DFT results

revTPSS predicts that Sr4Pd5Zn3 (space group P-6m2) has an E_f of -0.40 eV per atom.